DFT results

* Be2Zn3S3Te2 (R3m): MACE-MPA-0 (machine-learned potential) shear modulus (VRH average) 22.30 GPa, polycrystalline Young's modulus (Hill) 58.94 GPa, elastic stiffness c11 76.01 GPa, elastic stiffness c12 41.11 GPa, elastic stiffness c13 35.21 GPa, elastic stiffness c33 128.8 GPa
* CaNi2GeSi (P4/nmm): MACE-MPA-0 (machine-learned potential) shear modulus (VRH average) 42.72 GPa, polycrystalline Young's modulus (Hill) 112.2 GPa, elastic stiffness c11 169.6 GPa, elastic stiffness c12 47.93 GPa, elastic stiffness c13 81.14 GPa, elastic stiffness c33 142.9 GPa
* Al2 Cu1 Y1 Zn1 (No. 107): PET-OMat-S (machine-learned potential) shear modulus (VRH average) 38.79 GPa, polycrystalline Young's modulus (Hill) 100.7 GPa, elastic stiffness c11 116.1 GPa, elastic stiffness c12 56.71 GPa, elastic stiffness c13 71.45 GPa, elastic stiffness c33 115.0 GPa
* W2SSe3 (P3m1): r2SCAN+D3(BJ) shear modulus (VRH average) 41.13 GPa, polycrystalline Young's modulus (Hill) 99.26 GPa, elastic stiffness c11 217.1 GPa, elastic stiffness c12 46.10 GPa, elastic stiffness c13 11.25 GPa